Simulation summary

amorphous In-Ga oxide (In:Ga = 1:5), In atom (bonded to 6 O at 2.10 to 2.36 Å), defect-free, quenched sample 5 by r²SCAN with semicore states (remark: such values missed their lab check, which had only other elements; a learned potential made the glass) → C_Q(¹¹⁵In) 189 MHz
indium zinc oxide (amorphous, 2 In per 1 Zn), In atom (bonded to 5 O at 2.04 to 2.24 Å), defect-free, quenched sample 4 by r²SCAN with semicore states (remark: such values missed their lab check, which had only other elements; a learned potential made the glass; the sign means little, as η is near 1) → C_Q(¹¹⁵In) 251 MHz
indium zinc oxide (amorphous, 5 In per 1 Zn), In atom (bonded to 6 O; 3.82 Å from the defect) at an O vacancy (charge 0; the missing O was bonded to 1 In and 2 Zn; nearest metals Zn at 1.6 Å, Zn at 1.6 Å, In at 1.8 Å, In at 3.1 Å and In at 3.6 Å) by HSE06 on r²SCAN geometries (remark: such values missed their lab check, which had only other elements; a learned potential made the glass) → C_Q(¹¹⁵In) -243 MHz
amorphous multicomponent oxide with In, Ga and Zn cations in a mole ratio of 2:1:2, In atom (neighbours O at 2.17, 2.18, 2.18, 2.22, 2.22 and 2.43 Å; nearest metal In at 3.09 Å; 3.34 Å from the defect) at interstitial H (charge +1; as a hydroxyl; nearest metals Ga at 2.4 Å, Zn at 2.4 Å, Ga at 2.9 Å, Zn at 3.0 Å and In at 3.3 Å) by r²SCAN (remark: such values missed their lab check, which had only other elements; a learned potential made the glass; the sign means little, as η is near 1) → C_Q(¹¹⁵In) 152 MHz, electric field gradient asymmetry parameter 0.98
amorphous In-Ga-Zn oxide (In:Ga:Zn = 5:1:6), In atom (bonded to 5 O; 2.97 Å from the defect) at an O vacancy holding one H (charge -1; as H on metal; the missing O was bonded to 3 In and 1 Ga; nearest metals In at 2.2 Å, In at 2.6 Å, Ga at 2.7 Å, In at 2.8 Å and In at 3.3 Å) by LAK on r²SCAN geometries (remark: such values missed their lab check, which had only other elements; a learned potential made the glass; it may ionize in a larger cell; metals trap two of the electrons, and in HSE06 such forms are almost never as stable as charge +1) → C_Q(¹¹⁵In) -222 MHz
indium zinc oxide (amorphous, 1 In per 1 Zn), In atom (bonded to 5 O at 2.04 to 2.22 Å), defect-free, quenched sample 6 by r²SCAN with semicore states (remark: such values missed their lab check, which had only other elements; a learned potential made the glass) → C_Q(¹¹⁵In) -281 MHz
indium gallium oxide (amorphous, 3 In per 1 Ga), In atom (bonded to 6 O; 3.51 Å from the defect) at interstitial H (charge -1; as a hydroxyl; nearest metals In at 2.5 Å, In at 2.5 Å, In at 2.6 Å, In at 2.8 Å and In at 3.2 Å) by LAK on r²SCAN geometries (remark: such values missed their lab check, which had only other elements; a learned potential made the glass; metals trap two of the electrons, and in HSE06 such forms are almost never as stable as charge +1; includes a lasting rearrangement of the glass; the sign means little, as η is near 1) → C_Q(¹¹⁵In) 149 MHz
amorphous multicomponent oxide with In, Ga and Zn cations in a mole ratio of 2:3:1, In atom (bonded to 6 O at 2.07 to 2.36 Å) (the lower in coupling of 2 such), defect-free, quenched sample 6 by r²SCAN with semicore states (remark: such values missed their lab check, which had only other elements; a learned potential made the glass) → C_Q(¹¹⁵In) -244 MHz
amorphous multicomponent oxide with In, Ga and Zn cations in a mole ratio of 3:1:1, In atom (neighbours O at 2.05, 2.08, 2.09 and 2.22 Å; H at 2.02 Å; nearest metal Zn at 3.15 Å; 2.02 Å from the defect) at an O vacancy holding one H (charge +1; as H on metal; the missing O was bonded to 4 In; nearest metals In at 2.1 Å, In at 2.3 Å, In at 2.3 Å, In at 2.5 Å and In at 3.1 Å) by HSE06 on r²SCAN geometries (remark: such values missed their lab check, which had only other elements; a learned potential made the glass) → C_Q(¹¹⁵In) -218 MHz, electric field gradient asymmetry parameter 0.33
amorphous multicomponent oxide with In, Ga and Zn cations in a mole ratio of 2:1:3, In atom (bonded to 5 O; to 6 O without the defect; 2.48 Å from the defect) at an O vacancy holding one H (charge +1; as H on metal; the missing O was bonded to 2 In, 1 Ga and 1 Zn; nearest metals Ga at 1.7 Å, In at 2.2 Å, In at 2.5 Å, Zn at 2.5 Å and Ga at 3.2 Å) by LAK on r²SCAN geometries (remark: such values missed their lab check, which had only other elements; a learned potential made the glass) → C_Q(¹¹⁵In) 242 MHz
amorphous In-Ga-Zn oxide (In:Ga:Zn = 10:1:1), In atom (bonded to 5 O at 2.12 to 2.18 Å), defect-free, quenched sample 6 by r²SCAN with semicore states (remark: such values missed their lab check, which had only other elements; a learned potential made the glass) → C_Q(¹¹⁵In) 339 MHz
amorphous multicomponent oxide with In, Ga and Zn cations in a mole ratio of 1:4:1, In atom (bonded to 5 O; 3.41 Å from the defect) at interstitial H (charge -1; as a hydroxyl; nearest metals Zn at 2.4 Å, Ga at 2.5 Å, Zn at 2.6 Å, Ga at 2.6 Å and In at 3.1 Å) by LAK on r²SCAN geometries (remark: such values missed their lab check, which had only other elements; a learned potential made the glass; metals trap two of the electrons, and in HSE06 such forms are almost never as stable as charge +1; includes a lasting rearrangement of the glass) → C_Q(¹¹⁵In) -198 MHz
amorphous In2O3, In atom (bonded to 6 O; 2.85 Å from the defect) at interstitial H (charge +1; as a hydroxyl; nearest metals In at 2.5 Å, In at 2.6 Å, In at 2.7 Å, In at 2.8 Å and In at 2.9 Å) by r²SCAN (remark: such values missed their lab check, which had only other elements; a learned potential made the glass) → C_Q(¹¹⁵In) -224 MHz, electric field gradient asymmetry parameter 0.15
amorphous multicomponent oxide with In, Ga and Zn cations in a mole ratio of 3:2:1, In atom (bonded to 5 O and 1 H; to 6 O without the defect; 1.91 Å from the defect) at an O vacancy with one H 6.8 Å away (charge +1; as H on metal; the missing O was bonded to 2 In, 1 Ga and 1 Zn; the metals nearest to the vacant site are Zn at 1.9 Å, In at 1.9 Å, Ga at 2.3 Å, In at 2.5 Å and In at 3.4 Å) by HSE06 on r²SCAN geometries (remark: such values missed their lab check, which had only other elements; a learned potential made the glass; includes a lasting rearrangement of the glass) → C_Q(¹¹⁵In) -125 MHz
indium gallium oxide (amorphous, 1 In per 1 Ga), In atom (bonded to 5 O; to 6 O without the defect; 3.91 Å from the defect) at interstitial H (charge +1; as a hydroxyl; nearest metals In at 2.5 Å, In at 2.6 Å, In at 2.7 Å, Ga at 2.8 Å and Ga at 2.8 Å) by HSE06 on r²SCAN geometries (remark: such values missed their lab check, which had only other elements; a learned potential made the glass; includes a lasting rearrangement of the glass) → C_Q(¹¹⁵In) 329 MHz
indium gallium oxide (amorphous, 1 In per 2 Ga), In atom (neighbours O at 2.03, 2.11, 2.13, 2.18 and 2.19 Å; nearest metal Ga at 3.18 Å; 2.44 Å from the defect) at an O vacancy (charge +2; the missing O was bonded to 2 In and 2 Ga; nearest metals Ga at 2.3 Å, In at 2.4 Å, Ga at 2.4 Å, In at 2.4 Å and Ga at 3.3 Å) by HSE06 on r²SCAN geometries (remark: such values missed their lab check, which had only other elements; a learned potential made the glass) → C_Q(¹¹⁵In) 305 MHz, electric field gradient asymmetry parameter 0.77